Computed values

formula	space group	case	functional	result	experiment
tetragonal ordered MgSn0.5Si0.5N2	I-4	neutral Sn_Si, 32-atom host supercell	HSE06@PBE	calculated max. energy gap near EF 3.265 eV; calculated electronic gap between occupied and empty levels 3.265 eV	-
MgZn3Cl8	P1	Br substituting for Cl (site 4 of 8), 1 in 16	GGA-PBEsol	calculated max. energy gap near EF 4.050 eV; calculated electronic gap between occupied and empty levels 4.050 eV	-
monoclinic indium gallium aluminum nitride (InGa2Al3N6)	Pm	As_N (next to 1 Al, 1 Ga and 2 In), 1 out of 12	HSEsol	calculated max. energy gap near EF 0.876 eV; calculated electronic gap between occupied and empty levels 0.876 eV	-
Ca2SrMgSi2	P21/c	-	PBEsol0	calculated max. energy gap near EF 1.215 eV; calculated electronic gap between occupied and empty levels 1.215 eV	-
Bi3SbS3Te3	-	sheet	RPBE	calculated max. energy gap near EF 0.863 eV; calculated electronic gap between occupied and empty levels 0.863 eV	-
zinc-blende BeSe	F-43m	S substituting for Se, 1 in 27	SCAN	calculated max. energy gap near EF 3.110 eV; calculated electronic gap between occupied and empty levels 3.110 eV	undoped BeSe (F-43m): band gap 4.0 eV
BaSrTi2O6	R3m	neutral Ti vacancy (site 1 of 2), 30-atom cell	HSEsol	calculated max. energy gap near EF 0.769 eV; calculated electronic gap between occupied and empty levels 0.000 eV; net magnetic moment of the simulation cell (spin only) 4 μB; maximum spin magnetic moment on a single atom 0.609 μB	Ba0.5Sr0.5TiO3 (alloy, Pm-3m): optical gap 3.96 eV (film)
W4SSe7	P3m1	-	PBE0@PBE	calculated max. energy gap near EF 1.846 eV; calculated electronic gap between occupied and empty levels 1.846 eV	-